Relaxed structures from a DFT study of the reaction Ru(tmm)(CO)3* + O* → Ru(CH2C(CH)CH2)(CO)3* + OH* on Ru(10-15) precovered with 8.9 O per nm²

They can include metastable forms and reference structures, such as a clean host or a free molecule. Learned potentials proposed many of the starting structures, and made any amorphous part.

A slab (O15Ru100), relaxed in rev-vdW-DF2 with the first 50 atoms held:
115
Lattice="14.2115 0 0 -6.4626 11.9131 0 0 0 25" pbc="T T F"
Ru 7.378 0.919 6
Ru 6.086 3.301 6
Ru 4.793 5.684 6
Ru 3.501 8.067 6
Ru 2.208 10.449 6
Ru 0.273 0.148 6.134
Ru -1.02 2.53 6.134
Ru -2.312 4.913 6.134
Ru -3.605 7.296 6.134
Ru -4.897 9.678 6.134
Ru 4.793 1.058 6.803
Ru 3.501 3.441 6.803
Ru 2.208 5.824 6.803
Ru 0.916 8.206 6.803
Ru -0.377 10.589 6.803
Ru 11.899 0.287 6.937
Ru 10.607 2.67 6.937
Ru 9.314 5.053 6.937
Ru 8.022 7.435 6.937
Ru 6.729 9.818 6.937
Ru 2.208 1.198 7.607
Ru 0.916 3.581 7.607
Ru -0.377 5.963 7.607
Ru -1.669 8.346 7.607
Ru -2.962 10.729 7.607
Ru 9.314 0.427 7.741
Ru 8.022 2.81 7.741
Ru 6.729 5.192 7.741
Ru 5.437 7.575 7.741
Ru 4.144 9.957 7.741
Ru -0.377 1.338 8.411
Ru -1.669 3.72 8.411
Ru -2.962 6.103 8.411
Ru -4.254 8.485 8.411
Ru -5.547 10.868 8.411
Ru 6.729 0.567 8.544
Ru 5.437 2.949 8.544
Ru 4.144 5.332 8.544
Ru 2.852 7.714 8.544
Ru 1.559 10.097 8.544
Ru 11.25 1.477 9.214
Ru 9.957 3.86 9.214
Ru 8.665 6.242 9.214
Ru 7.372 8.625 9.214
Ru 6.08 11.008 9.214
Ru 4.144 0.706 9.348
Ru 2.852 3.089 9.348
Ru 1.559 5.471 9.348
Ru 0.267 7.854 9.348
Ru -1.026 10.237 9.348
Ru 8.663 1.623 9.998
Ru 7.39 4.009 10.03
Ru 6.084 6.377 9.996
Ru 4.793 8.769 9.987
Ru 3.502 11.15 9.986
Ru 0.257 3.23 10.143
Ru -1.036 5.586 10.127
Ru -2.343 7.996 10.128
Ru -3.615 10.367 10.145
Ru 1.588 0.86 10.171
Ru 6.075 1.743 10.818
Ru 4.774 4.143 10.817
Ru 3.464 6.511 10.808
Ru 2.19 8.899 10.81
Ru 0.884 11.269 10.807
Ru 13.162 0.965 10.903
Ru 11.866 3.353 10.904
Ru 10.591 5.746 10.946
Ru 9.279 8.12 10.905
Ru 7.987 10.508 10.904
Ru -1.668 11.426 11.65
Ru 10.623 1.103 11.716
Ru 3.486 1.892 11.741
Ru 2.203 4.287 11.652
Ru 0.955 6.685 11.672
Ru 6.718 8.304 11.713
Ru -0.341 9.071 11.671
Ru 5.412 10.646 11.715
Ru 9.319 3.472 11.792
Ru 7.99 5.919 11.794
Ru 0.859 1.966 12.431
Ru -1.685 6.794 12.413
Ru -4.348 11.561 12.434
Ru 8.087 1.304 12.478
Ru -0.49 4.424 12.543
Ru 5.501 6.069 12.474
Ru 4.129 8.407 12.466
Ru -3.019 9.087 12.541
Ru 2.834 10.797 12.468
Ru 6.81 3.699 12.809
Ru 7.293 11.666 13.129
Ru 12.468 2.174 13.164
Ru 11.175 4.629 13.223
Ru 9.975 6.843 13.223
Ru 8.623 9.266 13.165
O 1.243 3.701 13.285
Ru 3 6.27 13.329
Ru 1.723 8.648 13.265
O -2.682 10.936 13.281
Ru 0.425 11.01 13.33
Ru 5.491 1.553 13.364
Ru 4.295 3.759 13.362
O -0.019 6.19 13.355
O -1.283 8.521 13.356
O 8.553 2.922 13.574
O 7.11 5.582 13.576
O 3.534 1.917 13.768
O -0.191 1.432 14.133
O -5.369 10.973 14.136
O -1.505 3.822 14.227
O -4.076 8.569 14.226
O 5.864 3.183 14.513
O 6.076 0.099 14.596
O 3.397 5.043 14.595
O 10.422 5.653 14.645
